{"formula": "Nb3ZrC4(11-20) surface", "sg": "R-3m, No. 166", "case": "4.8 Å thin film", "xc": "DFT (PBEsol)", "mean distance to the nearest neighbour [Å]": 2.169, "distance between the film's outermost nuclei [Å]": 3.165, "shortest distance between two atoms [Å]": 2.103}
{"formula": "orthorhombic perovskite strontium zirconium trioxide(1 0 0) surface", "sg": "Pnma, No. 62", "case": "8.7 Å thin film", "xc": "DFT (PBEsol)", "mean distance to the nearest neighbour [Å]": 2.112, "distance between the film's outermost nuclei [Å]": 7.618, "shortest distance between two atoms [Å]": 1.924}
{"formula": "gold", "case": "thin (111)-oriented layer, thickness ~12 Å, Ag replacing the outermost Au atoms", "xc": "DFT (PBEsol)", "mean distance to the nearest neighbour [Å]": 2.872, "height between the outermost atoms [Å]": 9.386, "distance from a replaced site to the nearest atom of the rest of the film [Å]": 2.864}
{"formula": "lutetium orthotantalate(0 1 0) surface", "sg": "Pc, No. 7", "case": "5.0 Å thin film", "xc": "DFT-LDA", "mean distance to the nearest neighbour [Å]": 1.935, "distance between the film's outermost nuclei [Å]": 4.284, "shortest distance between two atoms [Å]": 1.829}